Calculated properties

| Crystal | System | Method | Remark | Result |
|---|---|---|---|---|
| protolytic elimination of H₂ from SiHF₂N(CH₃)₂ + HF to form SiF₃N(CH₃)₂ in the gas phase | - | r²SCAN-D4//ωB97X-D3(BJ) | the same calculation in ωB97M-V missed its lab check on activation energies | activation enthalpy at 298 K (from separated reactants, singlet path) 81.7 kJ/mol |
| gas-phase protolysis Mo(CH2CHCH2)Cp(CO)2 + HN(CH3)2 → Mo(N(CH3)2)Cp(CO)2 + CH3CHCH2 | - | PW6B95-D3(BJ)//ωB97X-D3(BJ) | the same calculation in ωB97M-V missed its lab check on activation energies | activation enthalpy at 298 K (from separated reactants, singlet path) 105.9 kJ/mol |
| the gas-phase protolysis TaH2(NH2)Cp2 + NH3 → TaH(NH2)2Cp2 + H2 | - | ωB97M-V//ωB97X-D3(BJ) | this method missed its lab check on activation energies | activation enthalpy at 298 K (from separated reactants, singlet path) 122.5 kJ/mol |
| the gas-phase oxidative addition Rh(C2H4)2(acac) + CH3CH2I → Rh(C2H4)2(C2H5)(acac)I | acac: acetylacetonate | PBE0-D3(BJ)//ωB97X-D3(BJ) | the same calculation in ωB97M-V missed its lab check on activation energies; backside and radical paths weren't searched | activation enthalpy at 298 K (from separated reactants, singlet path) 135.7 kJ/mol |
| exchange reaction IrH₃F₃(g) + AlH₃(g) → IrH₄F₂(g) + AlH₂F(g) | - | PW6B95-D3(BJ)//ωB97X-D3(BJ) | not checked against measurements; the saddle lies below the separated products; a species has a lower, rearranged form; strong spin-orbit coupling is left out; a species is a high-lying quartet, not what would really form | activation enthalpy at 298 K (from separated reactants, quartet path) -265.2 kJ/mol |
| the gas-phase protolysis Al(CH3CH(CH3)O)(CH3)(NH2) + NH3 → Al(CH3CH(CH3)O)(NH2)2 + CH4 | - | ωB97M-V//ωB97X-D3(BJ) | this method missed its lab check on activation energies | activation enthalpy at 298 K (from separated reactants, singlet path) 38.8 kJ/mol |
| gas-phase silylation Mo(CH2CHCH2)Cp(CO)2 + SiH2Cl2 → Mo(SiHCl2)Cp(CO)2 + CH3CHCH2 | - | PW6B95-D3(BJ)//ωB97X-D3(BJ) | not checked against measurements; part of the path wasn't followed, so the barrier may be higher | activation enthalpy at 298 K (from separated reactants, singlet path) 88.3 kJ/mol |
| gas-phase abstraction Co(tmeda)Cl₂ + OH → Co(CH₃N(CH₂)CH₂CH₂N(CH₃)CH₃)Cl₂ + H₂O | tmeda: tetramethylethylenediamine | r²SCAN-D4//ωB97X-D3(BJ) | the same calculation in ωB97M-V missed its lab check on activation energies; spin-contaminated; a far lower saddle may exist | activation enthalpy at 298 K (from separated reactants, triplet path) -106.1 kJ/mol |
| exchange reaction SnH₂Cl₂(g) + SiH₄(g) → SnH₃Cl(g) + SiH₃Cl(g) | - | PBE0-D3(BJ)//ωB97X-D3(BJ) | not checked against measurements | activation enthalpy at 298 K (from separated reactants, singlet path) 121.0 kJ/mol |
| the gas-phase abstraction Zn(C2H5)2 + NH2 → Zn(CH3CH)(C2H5) + NH3 | - | PW6B95-D3(BJ)//ωB97X-D3(BJ) | the same calculation in ωB97M-V missed its lab check on activation energies | activation enthalpy at 298 K (from separated reactants, doublet path) 10.8 kJ/mol |
| the gas-phase protolysis TaH2Br3 + H2 → TaH3Br2 + HBr | - | PW6B95-D3(BJ)//ωB97X-D3(BJ) | the same calculation in ωB97M-V missed its lab check on activation energies; the saddle lies below the separated products | activation enthalpy at 298 K (from separated reactants, singlet path) 138.8 kJ/mol |
| gas-phase abstraction MoH2(EtCp)2 + OH → MoH2(cyclo[C(CHCH3)CHCHCHCH])(EtCp) + H2O | - | PW6B95-D3(BJ)//ωB97X-D3(BJ) | the same calculation in ωB97M-V missed its lab check on activation energies | activation enthalpy at 298 K (from separated reactants, doublet path) -47.1 kJ/mol |
| protolytic elimination of CH₄ from Nb(CH₃)₃Cl₂ + HI to form Nb(CH₃)₂Cl₂I in the gas phase | - | r²SCAN-D4//ωB97X-D3(BJ) | the same calculation in ωB97M-V missed its lab check on activation energies | activation enthalpy at 298 K (from separated reactants, singlet path) 21.4 kJ/mol |
| bimolecular gas-phase addition step HF + WO₂Cl₂ → WO(OH)Cl₂F | - | PW6B95-D3(BJ)//ωB97X-D3(BJ) | not checked against measurements; part of the path wasn't followed, so the barrier may be higher | activation enthalpy at 298 K (from separated reactants, singlet path) 27.2 kJ/mol |
| protonolysis reaction RhCl₃ + CH₃C(O)OH → Rh(CH₃C(O)O)Cl₂ + HCl in the gas phase | - | PW6B95-D3(BJ)//ωB97X-D3(BJ) | the same calculation in ωB97M-V missed its lab check on activation energies; a ground state's spin is unsure | activation enthalpy at 298 K (from separated reactants, triplet path) -23.0 kJ/mol |
| the gas-phase abstraction Rh(EtCp)(cod) + CH3 → Rh(cyclo[CH2CH2CHCHCH2CHCHCH])(EtCp) + CH4 | cod: 1,5-cyclooctadiene | PBE0-D3(BJ)//ωB97X-D3(BJ) | the same calculation in ωB97M-V missed its lab check on activation energies | activation enthalpy at 298 K (from separated reactants, doublet path) 17.3 kJ/mol |
| gas-phase oxidative-addition pathway from Ir(CH₂CHCH₂)(CO)₂ + H₂O to IrH(CH₂CHCH₂)(OH)(CO)₂ | - | PW6B95-D3(BJ)//ωB97X-D3(BJ) | the same calculation in ωB97M-V missed its lab check on activation energies | activation enthalpy at 298 K (from separated reactants, singlet path) 150.4 kJ/mol |
| protolytic elimination of HBr from SiBr₃F + HF to form SiBr₂F₂ in the gas phase | - | CCSD(T)//ωB97X-D3(BJ) | the same calculation in ωB97M-V missed its lab check on activation energies; its basis overbinds saddles with such heavy atoms, so the barrier is probably too low | activation enthalpy at 298 K (from separated reactants, singlet path) 116.8 kJ/mol |
| exchange reaction MoBr₄(g) + SiCl₄(g) → MoBr₃Cl(g) + SiBrCl₃(g) | - | PBE0-D3(BJ)//ωB97X-D3(BJ) | not checked against measurements; a lower saddle may exist | activation enthalpy at 298 K (from separated reactants, triplet path) 98.9 kJ/mol |
| gas-phase silylation Ni(CH2CHCH2)Cp + SiHCl3 → Ni(SiCl3)Cp + CH3CHCH2 | - | r²SCAN-D4//ωB97X-D3(BJ) | not checked against measurements | activation enthalpy at 298 K (from separated reactants, triplet path) 78.1 kJ/mol |
| the gas-phase protolysis Ti(CH3O)3Cl + CH3OH → Ti(CH3O)4 + HCl | - | PBE0-D3(BJ)//ωB97X-D3(BJ) | the same calculation in ωB97M-V missed its lab check on activation energies; the saddle lies below the separated products | activation enthalpy at 298 K (from separated reactants, singlet path) 2.7 kJ/mol |
| the gas-phase oxidative addition RhCl(CO) + HBr → RhHBrCl(CO) | - | PW6B95-D3(BJ)//ωB97X-D3(BJ) | the same calculation in ωB97M-V missed its lab check on activation energies | activation enthalpy at 298 K (from separated reactants, triplet path) 8.0 kJ/mol |
| the gas-phase addition Mo((CH3)3CN)2Cl2 + Si2H6 → Mo(SiH3NC(CH3)3)((CH3)3CN)(SiH3)Cl2 | - | PBE0-D3(BJ)//ωB97X-D3(BJ) | not checked against measurements | activation enthalpy at 298 K (from separated reactants, singlet path) 92.0 kJ/mol |
| protolytic elimination of HCl from Zr(CH₃O)₂Cl₂ + CH₃OH to form Zr(CH₃O)₃Cl in the gas phase | - | PBE0-D3(BJ)//ωB97X-D3(BJ) | the same calculation in ωB97M-V missed its lab check on activation energies; the saddle lies below the separated products | activation enthalpy at 298 K (from separated reactants, singlet path) 8.1 kJ/mol |